Calculated properties

Within AM05, ScAlN2 in R-3m is found to have a mean atomic volume of 9.8 A^3/atom.

Within rev-vdW-DF2, HfZrN2 in P4/mmm (-2% uniaxial strain along [100]) is found to have a near-Fermi-level density of states (DOS, window half-width ≈ 0.2 eV) of 0.304 states/eV per atom, a mean Fermi speed of 10.19 10⁵ m/s, an E_strain of 5.141 meV/atom and a σ_uniaxial (tensile > 0) of -7.253 GPa.